Simulation summary

Q: What does r2SCAN+rVV10 give for CsScBr3 [P63/mmc, hexagonal]?
A: The theoretical density is 4.36 g/cm^3, the energy relative to the most stable decomposition products is -3 meV atom⁻¹, the cohesive energy Ec is 3.83 eV/atom and the N(EF) is 0.38 per eV per atom.

Q: What does DFT-r2SCAN give for Sr4NiPdCu2 [Pm, monoclinic]?
A: The theoretical density is 4.28 g/cm^3, the energy relative to the most stable decomposition products is 19 meV atom⁻¹, the cohesive energy Ec is 3.16 eV/atom and the N(EF) is 0.68 per eV per atom.

Q: What does DFT-PBE give for BaPdH3 [Pm-3m, cubic]?
A: The theoretical density is 6.45 g/cm^3, the energy relative to the most stable decomposition products is -29 meV atom⁻¹, the cohesive energy Ec is 2.95 eV/atom and the N(EF) is 0.16 per eV per atom.

Task: estimate the DFT-r2SCAN result for ScNb4GaB2 [I4/mcm].
Answer: theoretical density 7.16 g/cm^3, energy relative to the most stable decomposition products 254 meV atom⁻¹, cohesive energy Ec 6.00 eV/atom and N(EF) 0.84 per eV per atom

Q: What does DFT-r2SCAN give for sulvanite Cu3NbTe4 [P-43m, cubic]?
A: The theoretical density is 6.22 g/cm^3, the energy relative to the most stable decomposition products is -108 meV atom⁻¹ and the cohesive energy Ec is 3.76 eV/atom.

Task: estimate the DFT-r2SCAN result for Na2Pb2O3 [I213].
Answer: theoretical density 6.97 g/cm^3 and cohesive energy Ec 3.69 eV/atom

Q: What does DFT-r2SCAN give for LiNbO3-type magnesium metatitanate [R3c, rhombohedral]?
A: The theoretical density is 3.92 g/cm^3, the energy relative to the most stable decomposition products is 21 meV atom⁻¹ and the cohesive energy Ec is 6.20 eV/atom.
When MgTiO3 (R-3) is measured, the density is 3.85 g/cm³.

Q: What does vdW-DF3-opt2 give for beta-As2Te3 [R-3m]?
A: The theoretical density is 6.31 g/cm^3 and the energy relative to the most stable decomposition products is -6 meV atom⁻¹.
Measurements on As2Te3 (monoclinic, C2/m) find a density of 6.25 g/cm³.